At the r2SCAN meta-GGA level, tetragonal VYGe [P4/nmm, tetragonal] shows a 400–700 nm absorption cross section per volume of a sphere in water in the small-particle limit of 16 μm²/μm³ and a 700–1350 nm absorption cross section per volume of a sphere in water in the small-particle limit of 5.0 μm²/μm³.
According to r2SCAN meta-GGA, monoclinic Pt5Y2B [Cm, monoclinic] has a 400–700 nm absorption cross section per volume of a sphere in water in the small-particle limit of 17 μm²/μm³ and a 700–1350 nm absorption cross section per volume of a sphere in water in the small-particle limit of 4.7 μm²/μm³.
At the r2SCAN meta-GGA level, tetragonal Co2YB2C [I4/mmm, tetragonal] shows a 400–700 nm absorption cross section per volume of a sphere in water in the small-particle limit of 17 μm²/μm³ and a 700–1350 nm absorption cross section per volume of a sphere in water in the small-particle limit of 4.7 μm²/μm³.
At the r2SCAN meta-GGA level, CaPd4Ag2 [I4/mmm] shows a 400–700 nm absorption cross section per volume of a sphere in water in the small-particle limit of 20 μm²/μm³ and a 700–1350 nm absorption cross section per volume of a sphere in water in the small-particle limit of 7.5 μm²/μm³.
At the r2SCAN meta-GGA level, orthorhombic Al2Zn9Y3 [Immm, orthorhombic] shows a 400–700 nm absorption cross section per volume of a sphere in water in the small-particle limit of 16 μm²/μm³ and a 700–1350 nm absorption cross section per volume of a sphere in water in the small-particle limit of 4.9 μm²/μm³.
At the r²SCAN+rVV10 level, triclinic SnAuTe3 [P-1, triclinic] shows a 400–700 nm absorption cross section per volume of a sphere in water in the small-particle limit of 12 μm²/μm³ and a 700–1350 nm absorption cross section per volume of a sphere in water in the small-particle limit of 4.1 μm²/μm³.
At the r2SCAN meta-GGA level, monoclinic Al3Pt2Sc2Si [Cm, monoclinic] shows a 400–700 nm absorption cross section per volume of a sphere in water in the small-particle limit of 15 μm²/μm³ and a 700–1350 nm absorption cross section per volume of a sphere in water in the small-particle limit of 4.6 μm²/μm³.
According to r2SCAN meta-GGA, tetragonal AgIrY2C [P4/mmm, tetragonal] has a 400–700 nm absorption cross section per volume of a sphere in water in the small-particle limit of 16 μm²/μm³ and a 700–1350 nm absorption cross section per volume of a sphere in water in the small-particle limit of 8.6 μm²/μm³.